DFT results

According to harmonic transition-state theory on RPBE//rev-vdW-DF2, the elementary step BH3* + Cl* ⟶ BH2* + HCl* on Cl-precovered Ru(0001) at 5.9 Cl per nm² (in-plane cell area 1.02 nm²) has a log10 of the forward reaction rate per site in s⁻¹ at unit coverages and 200 °C of -5.8, a log10 of the forward reaction rate per site in s⁻¹ at unit coverages and 300 °C of -2.5, a log10 of the forward reaction rate per site in s⁻¹ at unit coverages and 400 °C of -0.2 and a log10 of the reverse rate constant in s⁻¹ at 300 °C, per site at unit coverages of 2.0.
According to harmonic transition-state theory on optB88-vdW//rev-vdW-DF2, CH2C(CH2)NCH(ads) → CH2C(CH2)N(ads) + CH(ads) on NiSi(010) (Ni–Si termination, axis order b < a < c) (remark: the same calculation in rev-vdW-DF2 missed its lab check on barriers; the saddle has no imaginary mode on a rigid slab) has a log10(kf/s⁻¹) at 200 °C of 2.4, a log10(kf/s⁻¹) at 300 °C of 4.3, a log10(kf/s⁻¹) at 400 °C of 5.7 and a log10 of the reverse rate constant in s⁻¹ at 300 °C, per site at unit coverages of -1.5.
According to harmonic transition-state theory on r2SCAN+rVV10//rev-vdW-DF2, the reaction HI* → H* + I* on Ir(111) precovered with 1.9 (Cp) per nm² (in-plane cell area 1.61 nm²) (remark: the same calculation in rev-vdW-DF2 missed its lab check on clean surfaces' barriers; the layer rearranges into a lower form than its reference; the layer has a lower arrangement that the search missed; counts from the reactant's rearranged layer; the top may be too high, as its layer is in a higher form than the reactant's; the saddle is mainly another motion than the bond's breaking) has a log10(kf/s⁻¹) at 200 °C of 11.1, a log10(kf/s⁻¹) at 300 °C of 11.3 and a log10(kf/s⁻¹) at 400 °C of 11.5.
At the harmonic transition-state theory on RPBE//rev-vdW-DF2 level, the reaction HI* → H* + I* on Rh(111) precovered with 1.3 hfac per nm² (1.57 nm² cell, hfac: hexafluoroacetylacetonate) (remark: the saddle is mainly another motion than the bond's breaking) shows a log10(kf/s⁻¹) at 200 °C of 11.2, a log10(kf/s⁻¹) at 300 °C of 11.5, a log10(kf/s⁻¹) at 400 °C of 11.7 and a log10 of the reverse rate constant in s⁻¹ at 300 °C, per site at unit coverages of -2.9.
At the harmonic transition-state theory on r2SCAN+rVV10//rev-vdW-DF2 level, AlHI* → AlH* + I* on D0₂₃-ZrAl3(110), Al-terminated (remark: the same calculation in rev-vdW-DF2 missed its lab check on barriers) shows a log10(kf/s⁻¹) at 200 °C of 12.0, a log10(kf/s⁻¹) at 300 °C of 12.2, a log10(kf/s⁻¹) at 400 °C of 12.3 and a log10 of the reverse rate constant in s⁻¹ at 300 °C, per site at unit coverages of 10.0.
According to harmonic transition-state theory on optB88-vdW//rev-vdW-DF2, the reaction Ru(tmm)(CO)3* → Ru(CH2C(CH)CH2)(CO)3* + H* on Al-terminated RuAl(100) precovered with 22.3 Ru per nm² (1.61 nm² cell, tmm: trimethylenemethane) (remark: the same calculation in rev-vdW-DF2 missed its lab check on clean surfaces' barriers; an adsorbed state may be short-lived; it may split as it lands; the program warned about an electronic state; the search may have missed a lower arrangement of the layer; may be too fast, as any rise to the separated fragments isn't counted) has a log10(kf/s⁻¹) at 200 °C of 8.1, a log10(kf/s⁻¹) at 300 °C of 9.0 and a log10(kf/s⁻¹) at 400 °C of 9.6.
According to harmonic transition-state theory on rev-vdW-DF2, the reaction Co(tmeda)Cl* → Co(tmeda)* + Cl* on Co/Si-terminated CoSi2(110) (tmeda: tetramethylethylenediamine) (remark: this method missed its lab check on barriers; only an estimate, as no saddle converged) has a log10(kf/s⁻¹) at 200 °C of 11.3, a log10(kf/s⁻¹) at 300 °C of 11.5, a log10(kf/s⁻¹) at 400 °C of 11.7 and a log10 of the reverse rate constant in s⁻¹ at 300 °C, per site at unit coverages of 5.9.
At the harmonic transition-state theory on rev-vdW-DF2 level, the reaction Hf(CH3)(Cp)* → Hf(CH3)* + (Cp)* on Hf/N-terminated HfN(100) (remark: this method missed its lab check on barriers; DFT didn't follow the whole path) shows a log10(kf/s⁻¹) at 200 °C of -3.5, a log10(kf/s⁻¹) at 300 °C of -0.7, a log10(kf/s⁻¹) at 400 °C of 1.2 and a log10 of the reverse rate constant in s⁻¹ at 300 °C, per site at unit coverages of 9.3.
At the harmonic transition-state theory on r2SCAN+rVV10//rev-vdW-DF2 level, F loss from SiFCH3* to give SiCH3* and F* on Si-terminated C49-TiSi2(021) (a axis shortest, b axis longest) (remark: the same calculation in rev-vdW-DF2 missed its lab check on barriers) shows a log10(kf/s⁻¹) at 200 °C of 4.9, a log10(kf/s⁻¹) at 300 °C of 6.3, a log10(kf/s⁻¹) at 400 °C of 7.2 and a log10 of the reverse rate constant in s⁻¹ at 300 °C, per site at unit coverages of 4.3.
At the harmonic transition-state theory on optB88-vdW//rev-vdW-DF2 level, the reaction CuI* + Al* → AlI* + Cu* on Al/Cu-terminated θ-CuAl2(101) (remark: the same calculation in rev-vdW-DF2 missed its lab check on barriers) shows a log10 of the forward reaction rate per site in s⁻¹ at unit coverages and 200 °C of 9.4, a log10 of the forward reaction rate per site in s⁻¹ at unit coverages and 300 °C of 9.9, a log10 of the forward reaction rate per site in s⁻¹ at unit coverages and 400 °C of 10.3 and a log10 of the reverse rate constant in s⁻¹ at 300 °C, per site at unit coverages of 10.4.
According to harmonic transition-state theory on rev-vdW-DF2, surface decomposition of CH3CH2CHC* to CH3CHCHC* + H* on the Al termination of Ni2Al3(10-11) (remark: this method missed its lab check on barriers) has a log10(kf/s⁻¹) at 200 °C of 3.6, a log10(kf/s⁻¹) at 300 °C of 5.3, a log10(kf/s⁻¹) at 400 °C of 6.4 and a log10 of the reverse rate constant in s⁻¹ at 300 °C, per site at unit coverages of 3.7.
According to harmonic transition-state theory on RPBE//rev-vdW-DF2, the decomposition of SiI2CH3* into SiICH3* and I* over the Mo/Si-terminated (110) facet of MoSi2 in its tetragonal phase (remark: further bonds break past the saddle) has a log10(kf/s⁻¹) at 200 °C of 11.5, a log10(kf/s⁻¹) at 300 °C of 11.7, a log10(kf/s⁻¹) at 400 °C of 11.8 and a log10 of the reverse rate constant in s⁻¹ at 300 °C, per site at unit coverages of 12.4.
According to harmonic transition-state theory on RPBE//rev-vdW-DF2, the splitting of surface-bound TaF5 into adsorbed TaF4 and one fluorine adatom on the silicon-terminated (10-12) face of TaSi2 precovered with 7.9 chlorine atoms per square nanometer (in-plane cell area 1.53 nm²) (remark: the surface itself rearranges; the layer rearranges into a lower form than its reference; counts from the reactant's rearranged layer; the top may be too high, as its layer is in a higher form than the reactant's; may include a further rebuilding of the surface; may be too fast, as any rise to the separated fragments isn't counted; the reactant is unbound in this method, so this means little) has a log10(kf/s⁻¹) at 200 °C of -16.0, a log10(kf/s⁻¹) at 300 °C of -11.2 and a log10(kf/s⁻¹) at 400 °C of -7.8.
According to harmonic transition-state theory on rev-vdW-DF2, the reaction H2* + Br* → HBr* + H* on Si-terminated ZrSi2(021) (axes c < a < b) (remark: this method missed its lab check on barriers) has a log10 of the forward reaction rate per site in s⁻¹ at unit coverages and 200 °C of -0.9, a log10 of the forward reaction rate per site in s⁻¹ at unit coverages and 300 °C of 1.5, a log10 of the forward reaction rate per site in s⁻¹ at unit coverages and 400 °C of 3.2 and a log10 of the reverse rate constant in s⁻¹ at 300 °C, per site at unit coverages of 10.0.
According to harmonic transition-state theory on RPBE//rev-vdW-DF2, the reaction Ti(N(CH3)2)2Cl2* → Ti(N(CH3)2)Cl2* + N(CH3)2* on Al-terminated Al3Ti(110) precovered with 5.0 C2H5 per nm² (in-plane cell area 1.4 nm²) (remark: the barrier may be too high, as the path starts above the reactants' lowest state; the saddle has no imaginary mode on a rigid slab; the program warned about an electronic state; the layer rearranges into a higher form than its reference, and a lower one may exist; may be too fast, as any rise to the separated fragments isn't counted; the reactant is unbound in this method, so this means little) has a log10(kf/s⁻¹) at 200 °C of -32.6, a log10(kf/s⁻¹) at 300 °C of -25.1 and a log10(kf/s⁻¹) at 400 °C of -19.9.
According to harmonic transition-state theory on rev-vdW-DF2, the elementary step MoOCl4* + B* ⟶ MoOCl3* + BCl* on B-precovered Mo(321) at 16.2 B per nm² (in-plane cell area 1.11 nm²) (remark: this method missed its lab check on clean surfaces' barriers; it may split as it lands; the surface itself rearranges; the search may have missed a lower arrangement of the layer; may be too fast, as any rise to the separated fragments isn't counted) has a log10 of the forward reaction rate per site in s⁻¹ at unit coverages and 200 °C of -2.7, a log10 of the forward reaction rate per site in s⁻¹ at unit coverages and 300 °C of 0.0 and a log10 of the forward reaction rate per site in s⁻¹ at unit coverages and 400 °C of 1.9.
At the harmonic transition-state theory on r2SCAN+rVV10//rev-vdW-DF2 level, the reaction SiH3SiH2* → SiH3* + SiH2* on Ni-terminated δ-Ni2Si(100) (axes b < a < c) precovered with 13.4 Si per nm² (in-plane cell area 1.05 nm²) (remark: the same calculation in rev-vdW-DF2 missed its lab check on clean surfaces' barriers; the surface itself rearranges) shows a log10(kf/s⁻¹) at 200 °C of -3.9, a log10(kf/s⁻¹) at 300 °C of -1.0, a log10(kf/s⁻¹) at 400 °C of 1.0 and a log10 of the reverse rate constant in s⁻¹ at 300 °C, per site at unit coverages of -5.3.
At the harmonic transition-state theory on rev-vdW-DF2 level, the reaction Al(CH3)3* → Al(CH3)2* + CH3* on Al/Ni-terminated NiAl(110) precovered with 1.2 dmap per nm² (1.64 nm² cell, dmap: 1-dimethylamino-2-propoxide) (remark: this method missed its lab check on clean surfaces' barriers; the layer rearranges into a lower form than its reference; counts from the reactant's rearranged layer; the top may be too high, as its layer is in a higher form than the reactant's; the search may have missed a lower arrangement of the layer; may be too fast, as any rise to the separated fragments isn't counted) shows a log10(kf/s⁻¹) at 200 °C of 8.3, a log10(kf/s⁻¹) at 300 °C of 9.1 and a log10(kf/s⁻¹) at 400 °C of 9.7.
According to harmonic transition-state theory on RPBE//rev-vdW-DF2, the reaction SiClN(CH3)2* → N(CH3)2* + SiCl* on Si-terminated HfSi(210) (axes b < c < a) has a log10(kf/s⁻¹) at 200 °C of 3.9, a log10(kf/s⁻¹) at 300 °C of 5.6, a log10(kf/s⁻¹) at 400 °C of 6.8 and a log10 of the reverse rate constant in s⁻¹ at 300 °C, per site at unit coverages of 7.5.
At the harmonic transition-state theory on rev-vdW-DF2 level, the reaction Si3H8* → SiH3SiHSiH3* + H* on Si-terminated NiSi2(111) precovered with 1.7 PF3 per nm² (in-plane cell area 1.15 nm²) (remark: this method missed its lab check on clean surfaces' barriers) shows a log10(kf/s⁻¹) at 200 °C of 6.5, a log10(kf/s⁻¹) at 300 °C of 7.5, a log10(kf/s⁻¹) at 400 °C of 8.2 and a base-10 logarithm of the reaction probability per incident gas molecule at 300 °C, if not blocked by the layer of -3.9.
According to harmonic transition-state theory on RPBE//rev-vdW-DF2, the reaction Ti(CH3CH(CH3)O)3* → TiO(CH3CH(CH3)O)2* + CH3CHCH3* on N/Ti-terminated TiN(100) has a log10(kf/s⁻¹) at 200 °C of 2.2, a log10(kf/s⁻¹) at 300 °C of 4.1, a log10(kf/s⁻¹) at 400 °C of 5.4 and a log10 of the reverse rate constant in s⁻¹ at 300 °C, per site at unit coverages of -0.2.
According to harmonic transition-state theory on r2SCAN+rVV10//rev-vdW-DF2, the reaction Me-amd* → CH3NC(CH3)NCH2* + H* on the Co(0001) surface (Me-amd: N,N'-dimethylacetamidinate) (remark: the same calculation in rev-vdW-DF2 missed its lab check on barriers) has a log10(kf/s⁻¹) at 200 °C of 6.4, a log10(kf/s⁻¹) at 300 °C of 7.6, a log10(kf/s⁻¹) at 400 °C of 8.4 and a log10 of the reverse rate constant in s⁻¹ at 300 °C, per site at unit coverages of 7.5.
At the harmonic transition-state theory on rev-vdW-DF2 level, the surface step Al(C2H5)3(ads) → Al(C2H5)2(ads) + C2H5(ads) on Al/Co-terminated CoAl(110) with a preadsorbed CH2CHCH2 coverage of 2.2 nm⁻² (in-plane cell area 0.91 nm²) (remark: this method missed its lab check on clean surfaces' barriers; an adsorbed state may be short-lived; no saddle, as the path falls straight to the products; may be too fast, as any rise to the separated fragments isn't counted) shows a log10(kf/s⁻¹) at 200 °C of 9.8, a log10(kf/s⁻¹) at 300 °C of 10.0 and a log10(kf/s⁻¹) at 400 °C of 10.2.
According to harmonic transition-state theory on r2SCAN+rVV10//rev-vdW-DF2, the reaction CH2NH2* → CH2NH* + H* on Si/Ti-terminated Ti5Si3(0001) (remark: the same calculation in rev-vdW-DF2 missed its lab check on barriers; run without spin, with rev-vdW-DF2's change with spin added; the program warned about an electronic state) has a log10(kf/s⁻¹) at 200 °C of 1.3, a log10(kf/s⁻¹) at 300 °C of 3.4, a log10(kf/s⁻¹) at 400 °C of 4.9 and a log10 of the reverse rate constant in s⁻¹ at 300 °C, per site at unit coverages of -6.2.